First-principles data

ZnY8Te4Se3 in R-3m, rhombohedral, neutral interstitial tellurium, 32-atom supercell, referenced to the pure elements by r²SCAN+SOC (remark: doubtful: it includes the strain energy of another functional's geometry) → E_f 1.22 eV
CoRb3H6 in Fm-3m, cubic by PBEsol → enthalpy of formation -0.25 eV per atom
SiP (silicon phosphide), freestanding sheet by HSEsol → EA 4.34 eV
ordered InTe0.5Se0.5 in P-6m2, hexagonal, indium-site zinc (next to 1 In and 3 Te), substitution level 1/16 by N12 (remark: doubtful) → total magnetic moment per cell 0.450 μB, largest on-site spin moment 0.020 μB
Ba2SH2 in P-3m1, trigonal by r²SCAN50 → calculated widest band gap in the vicinity of the Fermi level 5.391 eV, calculated HOMO-LUMO gap 5.391 eV
ZrMnS3 in P21/m, monoclinic by HSE03 → largest on-site spin moment 4.396 μB
SrCuSb in P63/mmc, (11-20) surface, 4.5 Å film by HSE06 → EA 2.51 eV
AlGaBa in P4/nmm, tetragonal by PBEsol → elastic stiffness coefficient c44 19.42 GPa, ν_H 0.189, longitudinal wave velocity of the polycrystalline aggregate 3.481 km/s, v_t (polycrystal) 2.156 km/s, Debye temperature Θ_D from the average sound velocity 236.7 K
VBaF6 (11-20) surface in R-3m, rhombohedral, 11.1 Å thick by HSE06 → surface formation energy 0.16 J m⁻²
ScPbIO6 in P312, (11-20) surface, 8.1 Å film by PBEsol → calculated bandgap energy 1.77 eV
In3Se4, freestanding sheet by r2SCAN → vacuum work function 5.11 eV
ordered In0.4Ga0.2Al0.4P0.6Sb0.4 in C2, monoclinic by r2SCAN → calculated bandgap energy 1.00 eV
BaMoO4 (barium molybdate) in P21/m, monoclinic, (001)-oriented surface, 7.5 Å thick by PBEsol → EA 1.67 eV
RuSc2GeSi in C2/m, monoclinic by HISS → calculated bandgap energy 0.00 eV
NiPt2CoFe4 in P4mm, tetragonal by PBEsol → DOS within ~0.2 eV of E_F 0.835 states/eV per atom, near-E_F spin polarization -56.25 %, G_H 98.00 GPa, isotropic Young's modulus in the Voigt–Reuss–Hill (VRH) scheme 256.5 GPa, elastic stiffness coefficient c11 380.4 GPa, elastic stiffness coefficient c12 99.64 GPa
Al3Pt12Nb in P4/mmm, tetragonal, neutral missing platinum atom (site 1 of 5), 32-atom supercell, referenced to the pure elements by r2SCAN → E_f 1.80 eV
CoI3 in R-3, rhombohedral, freestanding sheet, 3L by r²SCAN+rVV10 (remark: doubtful) → m_e* 6.16 mₑ
Bi3SbO2S4 in Cm, monoclinic by GW (G₀W₀@r²SCAN) → calculated bandgap energy 1.96 eV
Zn2AgPd8 (010) surface in Immm, orthorhombic, 10.3 Å thick by HSEsol → calculated bandgap energy 0.00 eV
ordered Hf0.6Zr0.4N in I4/mmm, tetragonal, nitrogen-site boron (next to 1 Hf and 5 Zr), substitution level 1/25 by PBEsol → substitution energy E_sub 2.54 eV
Ni11NaPt4 in P4/mmm, tetragonal, pair in the middle configuration by r²SCAN+rVV10 → DOS within ~0.4 eV of E_F 1.011 states/eV per atom, near-E_F spin polarization -69.95 %, total magnetic moment per cell 21.04 μB, largest on-site spin moment 1.016 μB, pair association energy (negative favors association) -0.241 eV
K2NiF4-type dicalcium silicate, calcium-site palladium, 10% Pd doping by r2SCAN → total magnetic moment per cell 1.999 μB, largest on-site spin moment 1.324 μB
NiCo2Mo in Fmmm, orthorhombic by LDA → DOS within ~0.4 eV of E_F 1.177 states/eV per atom
In3Sr9O2 in P-3, trigonal, indium-site lead (site 1 of 2), substitution level 1/9 by r2SCAN → substitution energy E_sub -0.91 eV